{"compound": "KBiF4", "space_group": "R-3m", "system": "window: 120 400", "method": "GGA-PBEsol", "dominant Raman peak position (120–400 cm⁻¹ window) [cm⁻¹]": 159, "Raman efficiency of the most intense line between 120 and 400 cm⁻¹ [10⁻⁹ per cm and steradian]": 41.3, "total Raman scattering efficiency in the 120–400 cm⁻¹ range (excluding LO modes) [10⁻⁹ per cm and steradian]": 74.4, "peak area of the strongest Raman mode in the 120–400 cm⁻¹ region normalized to the area of the entire spectrum [%]": 33, "highest Γ-point phonon frequency without LO–TO splitting [cm⁻¹]": 420}